According to rev-vdW-DF2 on r2SCAN+rVV10 geometries, the reaction Si-CH3 + NH3 → Si-NH2 + CH4 of one molecule with one Si-CH3 bond in porous low-k organosilicate glass (SiCOH) with two methyl groups per three Si atoms (simulated as Si$_{27}$C$_{18}$O$_{45}$H$_{54}$) (representative scissile bond of 1.83 Å, attacked Si center bearing 3 O and 1 C, departing C bearing 3 H and 1 Si, angled 110°, 110° and 112° from that bond) (remark: not checked against measurements; the glass is a bond-switching model) has a ΔE(free molecule + empty glass → pre-reaction complex) of -0.31 eV.

According to PBE0-D3(BJ) on r2SCAN+rVV10 geometries, the reaction Si-CH3 + HCl → Si-Cl + CH4 of one molecule with one Si-CH3 bond in a-SiCN:H with 39 at.% H (modeled as Si$_{36}$N$_{22}$C$_{28}$H$_{54}$) (for cleavage of one typical Si–C bond of length 1.87 Å, Si center bound to 4 C, departing C bound to 3 H and 1 Si, angles at C of 111°, 111° and 112° to the bond) (remark: not checked against measurements; the glass is a bond-switching model) has a ΔE(free molecule + empty glass → pre-reaction complex) of -0.62 eV.

At the r2SCAN on r2SCAN+rVV10 geometries level, the reaction Al-O + H2O → Al-OH + H-O of one molecule with one Al-O bond in amorphous Al2SiO5 (at one 1.92 Å bond picked for a low transition state, with the attacked Al bonded to 5 O, and the leaving O to 3 Al at angles of 124° and 127° to the bond) (remark: not checked against measurements; a learned potential made the glass; the search is unsure in glasses with a metal) shows a ΔE(free molecule + empty glass → pre-reaction complex) of -1.52 eV.

At the PBE0-D3(BJ) on r2SCAN+rVV10 geometries level, the reaction Si-O + H2O → Si-OH + H-O of one molecule with one Si-O bond in amorphous Y2Si2O7 (at one 1.7 Å bond picked for a low product, with the attacked Si bonded to 4 O, and the leaving O to 2 Si and 1 Y at angles of 128° and 139° to the bond) (remark: not checked against measurements; a learned potential made the glass; other bonds change too; the search is unsure in glasses with a metal) shows a ΔE(free molecule + empty glass → pre-reaction complex) of -0.24 eV.

According to PBE0-D3(BJ) on r2SCAN+rVV10 geometries, the reaction Si-C + H2O → Si-OH + H-C of one molecule with one Si-C bond in CH$_2$-bridged OSG (SiCOH) with CH$_2$ at 25% of the bridging sites (modeled as Si$_{32}$C$_{16}$O$_{48}$H$_{32}$) (representative scissile bond of 1.86 Å, attacked Si center bearing 3 O and 1 C, departing C bearing 2 H and 2 Si, angled 106°, 109° and 117° from that bond) (remark: not checked against measurements; the glass is a bond-switching model) has a ΔE(free molecule + empty glass → pre-reaction complex) of -0.38 eV.

According to r2SCAN+rVV10, the reaction Si-N + H2 → Si-H + H-N of one molecule with one Si-N bond in SiN:H (Si-rich, amorphous, H content 13 at.%, model Si$_{52}$N$_{56}$H$_{16}$) (at one 1.79 Å bond picked as typical, with the attacked Si bonded to 1 H, 2 N and 1 Si, and the leaving N to 3 Si at angles of 108° and 115° to the bond) (remark: not checked against measurements; the glass is a bond-switching model) has a ΔE(free molecule + empty glass → pre-reaction complex) of 0.59 eV.

According to r2SCAN on r2SCAN+rVV10 geometries, the reaction Si-Si + H2 → Si-H + H-Si of one molecule with one Si-Si bond in hydrogenated amorphous silicon (a-Si:H) containing 10% hydrogen (H$_{12}$Si$_{108}$ supercell) (attack on Si bonded to 4 Si at one representative 2.44 Å bond, displacing Si bonded to 4 Si at 99°, 107° and 132° to the breaking bond) (remark: not checked against measurements; a learned potential made the glass; some cells of the glass have a lower form) has a ΔE(free molecule + empty glass → pre-reaction complex) of 0.31 eV.

At the PBE0-D3(BJ) on r2SCAN+rVV10 geometries level, the reaction P=O + NH3 → P(NH2)-OH of one molecule with one P=O bond in phosphosilicate glass (PSG) with P:Si = 1:8 (Si$_{32}$P$_4$O$_{74}$ model) (at one 1.45 Å bond picked for a low transition state and for a low product, with the attacked P bonded to 4 O, and the double bond's O to 1 P) (remark: not checked against measurements; the glass is a bond-switching model; other bonds change too) shows a ΔE(free molecule + empty glass → pre-reaction complex) of -0.73 eV.

At the r2SCAN on r2SCAN+rVV10 geometries level, the reaction Si-F + NH3 → Si-NH2 + HF of one molecule with one Si-F bond in fluorosilicate glass (SiOF) with 7% F (modelled as Si36F8O68) (at one 1.58 Å bond picked for a low product, with the attacked Si bonded to 1 F and 3 O, and the leaving F to 1 Si) (remark: not checked against measurements; the glass is a bond-switching model) shows a ΔE(free molecule + empty glass → pre-reaction complex) of -0.10 eV.

According to PBE0-D3(BJ) on r2SCAN+rVV10 geometries, the reaction Si-Si + HF → Si-F + H-Si of one molecule with one Si-Si bond in hydrogenated amorphous silicon carbide (SiC:H) with 42% H (modelled as Si40C44H60) (at one 2.47 Å bond picked for a low transition state, with the attacked Si bonded to 3 C and 1 Si, and the leaving Si to 3 C and 1 Si at angles of 101°, 110° and 119° to the bond) (remark: not checked against measurements; the glass is a bond-switching model) has a ΔE(free molecule + empty glass → pre-reaction complex) of 0.32 eV.

At the r2SCAN+rVV10 level, the reaction Si-N + HF → Si-F + H-N of one molecule with one Si-N bond in hydrogenated amorphous silicon nitride (a-SiN:H, 20 at.% H, Si$_{44}$N$_{62}$H$_{26}$ supercell) (a single typical 1.76 Å bond between the attacked Si (bound to 4 N) and the leaving N (bound to 3 Si, angles to the bond 120° and 122°)) (remark: not checked against measurements; the glass is a bond-switching model) shows a ΔE(free molecule + empty glass → pre-reaction complex) of -0.41 eV.

According to r2SCAN on r2SCAN+rVV10 geometries, the reaction Si-O + HCl → Si-Cl + H-O of one molecule with one Si-O bond in OH-containing amorphous SiO$_2$ (OH/Si molar ratio 1/6, cell composition Si$_{36}$O$_{75}$H$_6$) (attack on Si bonded to 4 O, cleaving one typical 1.6 Å bond to O that bridges 2 Si at 150°) (remark: not checked against measurements; the glass is a bond-switching model) has a ΔE(free molecule + empty glass → pre-reaction complex) of -0.19 eV.

At the r2SCAN+rVV10 level, the reaction Si-O + HF → Si-F + H-O of one molecule with one Si-O bond in SiO$_2$ (amorphous, ordinary density, from bond switching) (one site chosen for a low-lying TS, d(Si–O) = 1.64 Å, ∠Si–O–Si = 129°, 4 O on the attacked Si, 2 Si on the leaving O) (remark: not checked against measurements; the glass is a bond-switching model) shows a ΔE(free molecule + empty glass → pre-reaction complex) of -0.60 eV.

At the r2SCAN on r2SCAN+rVV10 geometries level, the reaction Zr-O + H2 → Zr-H + H-O of one molecule with one Zr-O bond in a-ZrO$_2$ (single 2.07 Å bond picked for low TS energy, attacked Zr 6-fold coordinated by O, leaving O 3-fold coordinated by Zr with its other bonds at 126° and 129° to this one) (remark: not checked against measurements; a learned potential made the glass; other bonds change too; the search is unsure in glasses with a metal) shows a ΔE(free molecule + empty glass → pre-reaction complex) of 0.61 eV.

At the r2SCAN+rVV10 level, the reaction Si-O + HCl → Si-Cl + H-O of one molecule with one Si-O bond in a-Si$_2$N$_2$O (scission of a representative 1.6 Å bond, with 3 O and 1 N around the attacked silicon and 2 Si subtending 145° at the leaving oxygen) (remark: not checked against measurements; a learned potential made the glass) shows a ΔE(free molecule + empty glass → pre-reaction complex) of 1.99 eV.

At the PBE0-D3(BJ) on r2SCAN+rVV10 geometries level, the reaction Si-O + HCl → Si-Cl + H-O of one molecule with one Si-O bond in organosilicate glass (SiCOH) with one methyl group to each Si (modelled as Si22C22O33H66) (at one 1.63 Å bond picked as typical, with the attacked Si bonded to 3 O and 1 C, and the leaving O to 2 Si at an angle of 133° to the bond) (remark: not checked against measurements; the glass is a bond-switching model) shows a ΔE(free molecule + empty glass → pre-reaction complex) of -0.01 eV.